First-principles data

formula & space group & case & functional & remark & result \\
\hline
MgHg2Te3 & Imm2 & - & DFT (PBEsol) & - & bulk modulus B0 40 GPa \\
AgAuAl2O4 & P-6m2 & periodic 1/1 multilayer & LAK & - & average volume per atom 11.5 Å^3/atom \\
TaWMo2 & Cmmm & - & DFT (PBEsol) & - & electronic DOS in a window of about ±0.2 eV centered on the Fermi energy 0.427 states/eV per atom; average Fermi velocity 7.407 10⁵ m/s; Voigt–Reuss–Hill shear modulus 120.0 GPa; VRH Young's modulus 313.7 GPa; free-carrier plasma energy averaged over all directions 7.082 eV; ρ × λ (directional average) 9.019 10⁻¹⁶ Ω m² \\
NbTaC2 & R-3m & - & DFT-LDA & - & average volume per atom 10.7 Å^3/atom \\
TlAl3P4 & P3m1 & - & DFT-LDA & without LO-TO splitting & maximum zone-center phonon frequency (no LO-TO splitting) 455 1/cm \\
CoGaGe & F-43m & - & rSCAN & - & average volume per atom 14.5 Å^3/atom \\
TiCu4Al3 & I4/mmm & - & DFT (PBEsol) & - & bulk modulus B0 135 GPa \\
Ti2Ge3C5 & R3m & - & DFT (PBEsol) & - & stiffness matrix element C13 99.22 GPa; stiffness matrix element C33 331.6 GPa; stiffness matrix element C44 63.78 GPa; Hill-averaged Poisson ratio 0.283; longitudinal sound velocity vl (polycrystalline) 7.673 km s⁻¹; polycrystalline transverse sound velocity 4.224 km s⁻¹ \\
BeCN2 & I-4m2 & - & DFT-LDA & - & Voigt–Reuss–Hill shear modulus 33.74 GPa; VRH Young's modulus 93.33 GPa; stiffness matrix element C11 227.6 GPa; stiffness matrix element C12 10.20 GPa; stiffness matrix element C13 91.10 GPa \\
chalcopyrite silver aluminium selenide & - & +1% [001] uniaxial strain & PET-OMat-S (machine-learned potential) & - & lowest ω_opt(Γ) (< 0 if imaginary) 27.60 1/cm \\
In2Si2Te3S3 & Cm & - & SevenNet-l3i5+D3(BJ) (machine-learned potential) & - & enthalpy of formation -0.45 eV per atom \\
Co6N & P-31m & - & r2SCAN meta-GGA & - & lowest ω_opt(Γ) (< 0 if imaginary) 153.4 1/cm \\
CsScS2 & R-3m & - & vdW-DF2 & - & calculated band gap 1.68 eV \\
In3GaAsSb3 & Pm & - & HSE06 hybrid DFT & - & enthalpy of formation -0.23 eV per atom \\
Rh2In2Sn & P-3m1 & +3% (0001) biaxial strain, out-of-plane dimension fixed & DFT (PBEsol) & - & electronic DOS in a window of about ±0.2 eV centered on the Fermi energy 0.511 states/eV per atom; elastic strain energy 30.37 meV atom⁻¹; avg. in-plane stress (+ = tension) 7.867 GPa \\
SrYCuSe3 & Cmcm & - & optPBE-vdW & doubtful: it includes the strain energy of another functional's geometry & enthalpy of formation -1.63 eV per atom \\